HfZrCl8 in P2
functional: LAK
remark: doubtful
me*: 6.09 m_0

Sc2GeSiO7 in Cm, -0.8% biaxial strain in the (001) plane
functional: PBEsol
volume per atom: 11.8 Å3/atom

InAlSb2 in Cm
functional: optB88-vdW
harmonic mean of the directional hole effective masses: 0.100 m_0

LuIn3O6 in R3
functional: PBE
volume per atom: 13.4 Å3/atom